DFT results

- InAl4P4Sb in No. 160: optB88-vdW hole conductivity effective mass (directional harmonic mean) 0.281 m₀
- Pb4CdSe2Te3 in No. 160: r²SCAN hole conductivity effective mass (directional harmonic mean) 0.247 m₀
- KLu2NbO6 in No. 146: AM05 (remark: doubtful) hole conductivity effective mass (directional harmonic mean) 2.427 m₀
- Sc2Se3 in P21/m: PBEsol hole conductivity effective mass (directional harmonic mean) 0.350 m₀, polycrystalline shear modulus in the Voigt-Reuss-Hill approximation 25.09 GPa, E_VRH 62.97 GPa, Poisson's ratio from the Hill-averaged bulk and shear moduli 0.255, longitudinal sound velocity v_l (polycrystalline) 4.079 km/s
- AsTeBr in No. 186: r2SCAN+D3(BJ) hole conductivity effective mass (directional harmonic mean) 0.667 m₀
- half-Heusler HfIrSb in No. 216: r²SCAN hole conductivity effective mass (directional harmonic mean) 0.286 m₀, polycrystalline shear modulus in the Voigt-Reuss-Hill approximation 79.37 GPa, E_VRH 206.3 GPa, elastic stiffness constant C11 269.0 GPa, elastic stiffness constant C12 123.1 GPa
- K2InH5 in No. 123: MS2 hole conductivity effective mass (directional harmonic mean) 0.790 m₀
- NaBaSrO6I in F-43m: HLE17 (remark: doubtful) hole conductivity effective mass (directional harmonic mean) 2.075 m₀